Simulation summary

When yttrium tantalum tin carbide (Y2TaSnC2) [P63/mmc] is calculated with r2SCAN, the ΔEf is -0.69 eV/atom.

We ran r2SCAN+rVV10 on Ba3MgCdSb2Te2 [R3m] and found that its ΔEf is -1.39 eV/atom.

When TbCu2Tl [Fm-3m] is calculated with PBEsol, the ΔEf is -0.21 eV/atom.

When ZnSi3C2N2 [Pmn21] is calculated with r2SCANh, the ΔEf is -0.53 eV/atom.

We ran r2SCAN on intermetallic CoPt2Cu [P4/mmm] and found that its ΔEf is -0.17 eV/atom.

When vanadium antimonide (VSb2) [I4/mcm] is calculated with r2SCAN, the ΔEf is -0.06 eV/atom.

We ran r2SCAN on rubidium barium zirconium oxide (RbBa7Zr8O24) [Pm-3m] and found that its ΔEf is -3.49 eV/atom.

We ran r2SCAN on intermetallic ReAl2 [Immm] and found that its ΔEf is -0.29 eV/atom.

When TaNbRe2 [Fm-3m] is calculated with PBEsol, the ΔEf is -0.34 eV/atom.

We ran r2SCAN on barium platinum scandium oxide (Ba2PtScO3) [P4/nmm] and found that its ΔEf is -2.70 eV/atom.

We ran r2SCAN+rVV10 on scandium tin nitride (Sc18Sn4N17) [P4/mmm] and found that its ΔEf is -1.95 eV/atom.

We ran r2SCAN on BeGeAs2 [P41212] and found that its ΔEf is -0.15 eV/atom.

When barium zinc zirconium sulfide (Ba6Zn6ZrS14) [I4/mcm] is calculated with HSEsol, the ΔEf is -1.69 eV/atom.

When AgInGeS4 [I-4] is calculated with r2SCAN, the ΔEf is -0.51 eV/atom.

We ran r2SCAN on intermetallic TaCo2Zn [Fm-3m] and found that its ΔEf is -0.22 eV/atom.

We ran r2SCAN on AlSi29C29N [Cm] and found that its ΔEf is -0.31 eV/atom.

We ran r2SCAN on L11 PtAg [R-3m] and found that its ΔEf is -0.08 eV/atom.

When Ba13LaAcSn13O42 [P1] is calculated with B3LYP, the ΔEf is -2.38 eV/atom.

We ran r2SCAN on NiTi4S8 [F-43m] and found that its ΔEf is -1.41 eV/atom.

We ran r2SCAN on calcium nickel germanide (CaNi4Ge2) [I4/mcm] and found that its ΔEf is -0.39 eV/atom.

When tantalum iron nickel germanide (Ta2FeNiGe2) [Pmn21] is calculated with r2SCAN, the ΔEf is -0.35 eV/atom.

When cesium silicide (CsSi) [I41/a] is calculated with r2SCAN+rVV10, the ΔEf is -0.12 eV/atom.

When Ta7B2C6 [Immm] is calculated with r2SCAN, the ΔEf is -0.42 eV/atom.

We ran r2SCAN on zinc beryllium sulfide (Zn3BeS4) [R3m] and found that its ΔEf is -1.00 eV/atom.